DFT results

crystal	space group	system	theory	remark	result
GaB$_2$As$_2$Sb	No. 44	-	DFT (LDA)	-	electronic DOS in a window of about ±0.2 eV centered on the Fermi energy 0.101 states/eV per atom
FeCo$_3$	No. 221	-	hybrid DFT (HSE06)	-	electronic DOS in a window of about ±0.2 eV centered on the Fermi energy 0.350 states/eV per atom; spin polarization P close to the Fermi level -52.35 %; largest atomic spin magnetic moment 3.082 μB
ScRh$_4$In$_3$	No. 166	shear strain of +2.25% between the [1$\bar{1}$00] and [0001] directions	hybrid DFT (HSE06)	doubtful: the average over energy may be far from the value at the Fermi level itself, and can even change the other way	electronic DOS in a window of about ±0.2 eV centered on the Fermi energy 0.301 states/eV per atom
IrAl2	Fm-3m	-1% uniaxial strain along [111]	DFT (r2SCAN)	-	electronic DOS in a window of about ±0.2 eV centered on the Fermi energy 0.397 states/eV per atom; avg. Fermi velocity v$_F$ 8.944 10⁵ m/s; total energy per atom referenced to zero strain 0.744 meV atom⁻¹; uniaxial stress (+ tensile, − compressive) -1.449 GPa
Ta4RhFe3	P4/mmm	+0.75% shear strain between [100] and [001]	DFT (r2SCAN)	-	electronic DOS in a window of about ±0.2 eV centered on the Fermi energy 0.788 states/eV per atom; spin polarization P close to the Fermi level 37.75 %; largest atomic spin magnetic moment 1.919 μB; total energy per atom referenced to zero strain 0.193 meV atom⁻¹; shear stress 0.534 GPa
Sr2PtCoSi2	P-4m2	+1.6% biaxial strain in the (001) plane, other dimensions held	OFR2	-	electronic DOS in a window of about ±0.2 eV centered on the Fermi energy 0.620 states/eV per atom; ⟨σ$_∥$⟩ (tension positive) 1.799 GPa
ScSi2	Cmcm	+3% shear strain between [010] and [100]	hybrid DFT (HSE06)	-	electronic DOS in a window of about ±0.2 eV centered on the Fermi energy 0.297 states/eV per atom; total energy per atom referenced to zero strain 4.307 meV atom⁻¹; shear stress 2.700 GPa
BC$_2$V$_6$	No. 148	ε$_{biax}$ = +1% in the (0001) plane, all other strains zero	DFT (r2SCAN)	-	electronic DOS in a window of about ±0.2 eV centered on the Fermi energy 0.745 states/eV per atom; ⟨σ$_∥$⟩ (tension positive) 5.426 GPa
AgCu$_2$AsTe$_3$S	No. 8	-	PBEsol+D3(BJ)	-	electronic DOS in a window of about ±0.2 eV centered on the Fermi energy 0.214 states/eV per atom
Fe$_2$Co$_3$Pt$_2$Ni	No. 38	-	DFT (r2SCAN)	-	electronic DOS in a window of about ±0.2 eV centered on the Fermi energy 0.662 states/eV per atom; spin polarization P close to the Fermi level -63.27 %; largest atomic spin magnetic moment 2.929 μB
Y$_3$Sc$_3$C$_2$	No. 12	C2/m ordering, 61% unlike pairs	DFT (LDA)	-	electronic DOS in a window of about ±0.2 eV centered on the Fermi energy 1.292 states/eV per atom
SbBSe	No. 166	-	rVV10	-	electronic DOS in a window of about ±0.2 eV centered on the Fermi energy 0.156 states/eV per atom
LaNi$_2$Sb$_2$	No. 139	-	DFT (LDA)	-	electronic DOS in a window of about ±0.2 eV centered on the Fermi energy 0.389 states/eV per atom
rock-salt HgS	Fm-3m	-	DFT (LDA)	-	electronic DOS in a window of about ±0.2 eV centered on the Fermi energy 0.460 states/eV per atom; avg. Fermi velocity v$_F$ 6.212 10⁵ m/s
NpAsS	No. 129	-	DFT-PBEsol	-	electronic DOS in a window of about ±0.2 eV centered on the Fermi energy 1.743 states/eV per atom; spin polarization P close to the Fermi level 86.79 %; largest atomic spin magnetic moment 3.525 μB
CoNiMn$_2$	No. 187	-	TM	-	electronic DOS in a window of about ±0.2 eV centered on the Fermi energy 1.443 states/eV per atom
Au$_4$MnSe$_4$	No. 121	at the lattice parameters of Au$_4$MnTe$_4$	DFT-PBEsol	-	electronic DOS in a window of about ±0.2 eV centered on the Fermi energy 0.488 states/eV per atom; spin polarization P close to the Fermi level 42.94 %; largest atomic spin magnetic moment 3.803 μB
NbCoCu$_4$	No. 216	(001) in-plane biaxial strain of +3%	HSEsol	doubtful: the average over energy may be far from the value at the Fermi level itself, and can even change the other way	electronic DOS in a window of about ±0.2 eV centered on the Fermi energy 0.174 states/eV per atom
CoPtNi$_4$	No. 6	-	DFT-PBEsol	-	electronic DOS in a window of about ±0.2 eV centered on the Fermi energy 1.322 states/eV per atom; spin polarization P close to the Fermi level -69.43 %; largest atomic spin magnetic moment 1.807 μB
MoPt$_7$	No. 139	-	DFT (r2SCAN)	-	electronic DOS in a window of about ±0.2 eV centered on the Fermi energy 1.152 states/eV per atom
TaMnCo6	P4/mmm	on the lattice of TaMnRh6	DFT-PBEsol	-	electronic DOS in a window of about ±0.2 eV centered on the Fermi energy 1.439 states/eV per atom; spin polarization P close to the Fermi level -71.84 %; largest atomic spin magnetic moment 3.437 μB
YGaGe	P63/mmc	-	DFT (r2SCAN)	-	electronic DOS in a window of about ±0.2 eV centered on the Fermi energy 0.282 states/eV per atom
Nb$_2$CSe$_2$	No. 166	relaxed from C2/m	vdW-DF3-opt2	-	electronic DOS in a window of about ±0.2 eV centered on the Fermi energy 0.223 states/eV per atom; relative energy vs. the P$\bar{3}$m1 polymorph 3.47 meV atom⁻¹
fcc Au	-	+1.2% strain applied along the [110] axis	hybrid DFT (HSE06)	-	electronic DOS in a window of about ±0.2 eV centered on the Fermi energy 0.230 states/eV per atom; avg. Fermi velocity v$_F$ 16.62 10⁵ m/s
MnFePt$_4$Ga$_2$	No. 123	-	PBEsol+SOC	-	electronic DOS in a window of about ±0.2 eV centered on the Fermi energy 0.658 states/eV per atom; largest atomic spin magnetic moment 3.581 μB; max. abs. orbital moment on a single atom 0.052 μB
Au$_7$Al$_3$	No. 12	-	DFT-PBEsol	-	electronic DOS in a window of about ±0.2 eV centered on the Fermi energy 0.251 states/eV per atom
VPtGa	No. 194	-	r2SCAN+rVV10	not the ground state; doubtful	electronic DOS in a window of about ±0.2 eV centered on the Fermi energy 1.035 states/eV per atom
ScTa$_5$	No. 8	under 1 GPa pressure	DFT-PBEsol	-	electronic DOS in a window of about ±0.2 eV centered on the Fermi energy 1.079 states/eV per atom
CrSi	Pm-3m	-	revTPSS	-	electronic DOS in a window of about ±0.2 eV centered on the Fermi energy 0.943 states/eV per atom; avg. Fermi velocity v$_F$ 3.266 10⁵ m/s; spin polarization P close to the Fermi level -36.05 %; largest atomic spin magnetic moment 1.632 μB
SrRh$_4$P$_3$	No. 123	shear strain of +2.4% between the [110] and [001] directions	DFT (r2SCAN)	-	electronic DOS in a window of about ±0.2 eV centered on the Fermi energy 0.328 states/eV per atom; total energy per atom referenced to zero strain 1.212 meV atom⁻¹; shear stress 1.012 GPa
InZr$_4$TiN$_4$	No. 8	-	DFT (r2SCAN)	-	electronic DOS in a window of about ±0.2 eV centered on the Fermi energy 0.379 states/eV per atom
Hf3Zr3CoSb2	P-62m	-	DFT-PBEsol	-	electronic DOS in a window of about ±0.2 eV centered on the Fermi energy 0.772 states/eV per atom; modulus of rigidity (Hill average) 76.99 GPa; Young's modulus E in the Hill approximation 193.2 GPa; elastic stiffness constant C$_{11}$ 229.8 GPa; elastic stiffness constant C$_{12}$ 91.82 GPa; elastic stiffness constant C$_{13}$ 84.22 GPa